Computed values

Within RPBE on rescaled r2SCAN geometries, P migration by the interstitial mechanism in TiN (Fm-3m) (at rest P takes a site of N and pushes that atom out) (remark: not checked against measurements; the small cell strains the interstitial, raising its energy; the small cell strains the saddle, raising its energy; a lower path may have been missed) is found to have an Em (3D diffusion, without ZPE) of 1.67 eV and an energy barrier to diffusion in 3D with zero-point vibrational energy from r2SCAN of 1.64 eV.
Within RPBE on rescaled r2SCAN geometries, migration of the Br interstitial in orthorhombic TiSi₂ (Cmcm) (at the energy minimum Br displaces one Si atom and sits on its lattice site) (remark: not checked against measurements; the lowest interstitial has a host atom off its site, which may take a high barrier to reach; the small cell strains the saddle, raising its energy; the barrier for three-dimensional diffusion is at rougher settings; one hop wasn't confirmed by a DFT saddle, so a barrier may be higher; a lower path may have been missed; reaching this path from the most stable site may cost more) is found to have an Em (3D diffusion, without ZPE) of 1.86 eV and an energy barrier to diffusion in 3D with zero-point vibrational energy from r2SCAN of 1.87 eV.